r²SCAN+rVV10 predicts that a surface O atom (bonded to Si, and to Hf of the adsorbate; 0.7 Å below the adsorbate-free surface's top heavy atom) beside reacted Hf(OEt)4 (split into C6H15HfO3 (on O) and C2H5O (on Si)) on am-SiO₂ with a surface OH concentration of 4.1 per nm² (coverage 0.34 per nm²) (remark: one small patch, and a learned potential made the glass; the surface is metastable, as it has a lower form; other products may be lower) has a length of the O–Si bond of 1.59 Å and an O–Hf bond length to the adsorbate of 2.01 Å.